{"compound": "amorphous In-Zn oxide (In:Zn = 1:2)", "system": "O atom (bonded to 3 Zn at 1.85 to 1.94 Å), defect-free, quenched sample 2", "method": "HSE06 on r2SCAN geometries", "remark": "such values missed their lab check; a learned potential made the glass", "¹⁷O quadrupole coupling constant (C_Q) [MHz]": 4.72}
{"compound": "amorphous phase of InGaZnO₄ (270 K/ps quench)", "system": "Zn atom (bonded to 4 O at 1.90 to 2.08 Å), defect-free, quenched sample 6", "method": "LAK on r2SCAN geometries", "remark": "such values missed their lab check; a learned potential made the glass; the sign means little, as η is near 1", "⁶⁷Zn quadrupolar coupling constant C_Q [MHz]": 29.0}
{"compound": "a-InGaZnO (In:Ga:Zn = 1:2:1)", "system": "O atom (bonded to 1 In and 3 Zn; 3.11 Å from the defect) at interstitial H (charge -1; as H on metal; nearest metals Zn at 1.7 Å, In at 2.0 Å, In at 2.6 Å, Zn at 3.0 Å and Ga at 3.1 Å)", "method": "LAK on r2SCAN geometries", "remark": "such values missed their lab check; a learned potential made the glass; usually not the lowest form at this charge", "¹⁷O quadrupole coupling constant (C_Q) [MHz]": -1.69}
{"compound": "Pu2C3-type yttrium sesquicarbide", "system": "r2SCAN structure", "method": "HSE06 hybrid DFT", "G/A (ballistic) across (001) [×10¹⁵ S/m²]": 0.0994, "G/A (ballistic) across (110) [×10¹⁵ S/m²]": 0.101, "G/A (ballistic) across (111) [×10¹⁵ S/m²]": 0.103}
{"compound": "a-InGaZnO (In:Ga:Zn = 1:3:2)", "system": "14 O atoms (those within 4 Å of the defect) at interstitial H (charge -1; as H on metal; nearest metals Ga at 1.6 Å, Ga at 2.4 Å, Zn at 2.4 Å, Ga at 2.8 Å and Zn at 2.9 Å)", "method": "r2SCAN meta-GGA", "remark": "not checked against measurements; a learned potential made the glass; usually not the lowest form at this charge; includes a lasting rearrangement of the glass; without the cell's charged background, about 0.2 eV higher per unit of positive charge", "mean O 1s ΔBE (initial state, same atoms, defective minus defect-free) [eV]": 0.03}
{"compound": "amorphous In-Ga-Zn oxide (In:Ga:Zn = 2:3:1)", "system": "O atom (bonded to 2 In, 1 Ga and 1 Zn; 3.17 Å from the defect) at interstitial H (charge +1; as a hydroxyl; nearest metals Ga at 2.6 Å, Zn at 2.6 Å, Ga at 2.6 Å, Ga at 2.9 Å and Ga at 3.3 Å)", "method": "LAK on r2SCAN geometries", "remark": "such values missed their lab check; a learned potential made the glass", "¹⁷O quadrupole coupling constant (C_Q) [MHz]": -2.86}
{"compound": "gaseous CF3SO3H", "system": "name: trifluoromethanesulfonic acid", "method": "binary-encounter-Bethe (BEB) theory on Hartree-Fock orbitals with an ωB97M-V threshold", "remark": "not checked against measurements", "electron ionization (EI) cross-section peak energy [eV]": 114}
{"compound": "Si(100)-(2×1):H, one H per surface dimer atom", "system": "reaction Si-H* + SiMe3Cl → Si-SiMe3* + HCl (ligand exchange on a hydrogen-ended surface), 1.18 nm² cell", "method": "HSE06-D3(BJ)//r2SCAN+rVV10", "remark": "not checked against measurements", "activation barrier from the adsorbed state [eV]": 1.83, "saddle-point energy relative to the separated reactants [eV]": 1.40, "reverse activation energy from the adsorbed products [eV]": 0.85, "maximum uphill energy along the full pathway through desorption, from any state to any later one [eV]": 1.83}
{"compound": "gaseous [Cu(OH)]2", "method": "PBE0-D3(BJ)", "shortest Cu–O bond distance between the central atom and a ligand [Å]": 1.758, "maximum Cu-O distance between the central atom and its ligands [Å]": 1.880, "IAO charge on the central Cu [e]": 0.63, "Bader charge of the central Cu atom [e]": 0.62, "spacing between the two central atoms [Å]": 2.392}
{"compound": "clean Mo(110) surface", "system": "reaction FC6H4NH2 → C6H5FN* + H* (by C-H scission), 1.12 nm² cell", "method": "optB88-vdW//r2SCAN+rVV10", "remark": "r2SCAN+rVV10 missed its lab check on barriers", "E_a from the adsorbed state [eV]": 0.90, "E_TS − E(separated reactants) [eV]": -1.87}
{"compound": "the reaction Al(CH3CH(CH2)CH3)3Cl* → Al(CH3CH(CH2)CH3)3* + Cl* on Al/Rh-terminated RhAl(110)", "method": "rev-vdW-DF2", "remark": "this method puts whole depositions too far uphill", "energy change of the surface reaction, each species adsorbed on its own [eV]": -0.38}
{"compound": "SiCl₃CH₃(a) → SiCl₂CH₃(a) + Cl(a) on the Ni(111) facet", "method": "RPBE//rev-vdW-DF2", "remark": "the reactant is unbound in this method, so this means little", "barrier height from the adsorbed reactant to the transition state [eV]": 0.92}
{"compound": "Ag impurity at the fcc Cu Σ9[11̄0](111)/(1̄1̄5) asymmetric tilt grain boundary", "system": "one solute atom per 1.00 nm²", "method": "r2SCAN meta-GGA", "remark": "not checked against measurements", "surface segregation energy from a substitutional site in bulk Cu, solute left at its as-cleaved site (negative if bound) [eV]": -0.60}
{"compound": "Pd_3/W₂N(001), tetragonal β-Mo₂N prototype, unterminated", "method": "DFT (PBEsol)", "remark": "the surface is metastable, as it has a lower form; the same calculation in r2SCAN+rVV10 missed its lab check; reactions weren't searched for, so a lower one may exist", "ΔE (surface-bond-breaking vs lowest-energy intact configuration) [eV]": -0.47}
{"compound": "cluster of 5 Ag atoms on the clean β-Mo₂N(001) surface", "system": "unreacted with the surface", "method": "RPBE", "remark": "the same calculation in r2SCAN+rVV10 missed its lab check", "energy of the heaped or upright form less the flat-lying form [eV]": 1.48}
{"compound": "organosilicate glass (SiCOH) with two methyl groups to three Si (modelled as Si27C18O45H54)", "system": "one N2 molecule, at one cell's bottleneck, centred 1.8 Å from the nearest atom of the undisturbed glass, closest contact N to H 2.45 Å, at the transition state", "method": "r2SCAN+rVV10", "remark": "the glass is a bond-switching model; the gas only turns or shifts at the saddle; the top is approximate, as no saddle converged", "sum of the net Bader charges of the molecule's atoms [e]": -0.01, "intramolecular bond length [Å]": 1.112, "largest atomic displacement u_max (glass atoms only) [Å]": 1.25, "deformation energy of the glass [eV]": 0.24}
{"compound": "one Mn atom on free-standing monolayer 1H-MoTe2 with one Te vacancy in the upper face", "method": "HSE06+rVV10 on r2SCAN+rVV10 geometries", "remark": "the same calculation in r2SCAN+rVV10 missed its lab check; the path didn't fully converge", "penetration transition-state energy vs. free atom [eV]": -1.93, "transition-state energy of through-layer migration, adatom on the pristine layer as reference [eV]": -1.22}
{"compound": "SiH₂I₂(ads) → SiHI₂(ads) + H(ads) on CoSi₂(111) (Si termination, Si precoverage 16.1 nm⁻²)", "system": "1.12 nm² cell", "method": "r2SCAN+rVV10//rev-vdW-DF2", "remark": "not checked against measurements", "energy change of the surface reaction, each species adsorbed on its own [eV]": -1.07}
{"compound": "gas-phase dissociative electron attachment e⁻ + AlH(iPr) → Al(iPr) + H⁻", "method": "PBE0-D3(BJ)//ωB97X-D3(BJ)", "remark": "not checked against measurements", "thermodynamic threshold energy at 0 K [eV]": 1.46}
{"compound": "the gas-phase dissociative electron attachment e⁻ + AlH2(NEt2) → AlH(NEt2)⁻ + H", "method": "PBE0-D3(BJ)//ωB97X-D3(BJ)", "remark": "not checked against measurements", "thermodynamic threshold energy at 0 K [eV]": 2.43}
{"compound": "hafnium nitride (HfN)", "space_group": "Fm3̄m, No. 225", "system": "vacancy-mediated migration of Si, on N's site, paired with a vacancy of N", "method": "PBEsol on r2SCAN geometries", "remark": "not checked against measurements", "vacancy–solute binding energy, positive for attraction [eV]": 0.23}
{"compound": "gas-phase reaction TeEtCl → TeCl + Et", "method": "ωB97M-V//PBE0-D3(BJ)", "remark": "spin-orbit coupling is treated only roughly", "BDE at 298 K [kJ/mol]": 211.0, "ΔG (298 K, 1 bar) [kJ/mol]": 163, "ΔG (500 K, 1 bar) [kJ/mol]": 129, "ΔG (700 K, 1 bar) [kJ/mol]": 96}
{"compound": "amorphous phase of Co₆₅Al₃₅", "system": "melt-quenched, begun with parallel moments", "method": "DFT (PBEsol)", "remark": "one sample is partly crystalline; a learned potential made the glass", "mass-to-volume ratio m/V [g/cm³]": 6.87}
{"compound": "bare TiN(100)", "system": "bis(ethylcyclopentadienyl)ruthenium adsorbed on a full inhibitor layer of acetic acid (bound by AcOH → C2H3O2* + ½ H2; 5.6 per nm²), 1.78 nm² cell", "method": "transition-state theory on optB88-vdW//r2SCAN+rVV10", "remark": "not checked against measurements; with estimated vibrations", "decadic logarithm of the molecular desorption rate constant in s⁻¹ at 150 °C": 10.5, "decadic logarithm of the molecular desorption rate constant in s⁻¹ at 250 °C": 12.0, "decadic logarithm of the molecular desorption rate constant in s⁻¹ at 350 °C": 13.0}